According to GW (G₀W₀@PBE), GaAs (R-3m) has a calculated smallest valence-to-conduction band gap at the same k-point of 1.282 eV. Measurements on GaAs (cubic, F-43m) find a band gap of 1.4 eV (298 K). At the DFT (LDA) level, Al2CoRu (P4/mmm) (in the unit cell of RuRhAl2) shows a magnetic moment per atom of 0.0 μB/atom. According to vdW-DF-C09, PdPb2 (I4/mmm) (remark: doubtful: differences from other cells or methods may come from unequal k-meshes, smearings or other settings) has a softest optical mode frequency at q = 0 (negative if unstable) of 52.49 cm-1. According to rev-vdW-DF2, ordered WS1.5Se0.5 (P3m1) (remark: doubtful) has a DOS within ~0.4 eV of EF of 0.376 states/eV per atom.